We ran DFT-PBE on the (10-10) surface of Hf2InC MAX phase [P63/mmc] (5.8 Å film) and found that its surface energy is 2.1 J/m2.
When Pb substituting for Ga in InGaZnO4 [R3m] (1 in 4) is calculated with RPBE (remark: doubtful: it includes the strain energy of another functional's geometry), the substitution energy is 3.8 eV.
When Al2AsSb [R3m, #160] is calculated with PET-OMat-S (machine-learned potential), the volume is 27 Å³/atom.
When Mg2Sr4P3Cl3 [C2/m, #12] is calculated with WC (remark: doubtful: it includes the strain energy of another functional's geometry), the energy of formation is -1.4 eV/atom.
When Zr3Ge3N8 [R3, #146] is calculated with DFT-PBE, the lattice constant a is 10.08 Å and the lattice constant c is 6.578 Å.
When a neutral Pb-on-Ti antisite (5-fold site) in Pb3ZrTi2O9 [Cm] (30-atom cell) is calculated with DFT-PBEsol, the mean outward shift of the defect site's first shell of neighbours is 0.160 Å and the largest shift of a host atom is 0.397 Å.
We ran DFT-PBE on the orthorhombic strontium stannate(001) surface [Pnma, #62] (5.8 Å thin film) and found that its mean distance to the nearest neighbour is 2.096 Å, its distance between the film's outermost nuclei is 4.921 Å and its shortest distance between two atoms is 1.964 Å.
We ran PET-MAD-S 1.6 (machine-learned potential) on calcium gallium antimonide (CaGa2Sb2) [R-3m, #166] and found that its shear modulus (Hill average) is 25.37 GPa, its Young's modulus (Hill average) is 64.33 GPa, its elastic constant C11 is 90.63 GPa, its elastic constant C12 is 25.07 GPa, its elastic constant C13 is 32.00 GPa and its elastic constant C33 is 60.88 GPa.